Simulation summary

We ran DFT (LDA) on orthorhombic SnO (stannous oxide) (No. 31) (+0.75% shear deformation between [100] and [010]) (remark: without LO-TO splitting) and found that its top zone-centre optical mode is 480 cm^-1. We ran DFT-PBEsol on monoclinic Li3POSe3 (No. 8) and found that its shear sound speed (polycrystalline) is 2.007 km s⁻¹ and its ΘD (elastic) is 250.1 K.